- CH₃NH₂/CoSi(100) with mixed Co/Si termination: r2SCAN+rVV10//rev-vdW-DF2 (remark: the same calculation in rev-vdW-DF2 missed its lab check; the slab's lower magnetic state isn't used) adsorbate binding energy (negative = attractive) -1.61 eV, ΔE_form with CH₄, NH₃ and H₂ gases as the energy reference -0.46 eV
- cubic diamond (C), Ga(C) defect, M_tot = 1 μ_B at q = 0, M_tot = 0 μ_B at q = -1: HSE06 transition level ε(-1/0) measured from the VBM 1.00 eV, transition level ε(-1/0) measured down from the CBM 4.29 eV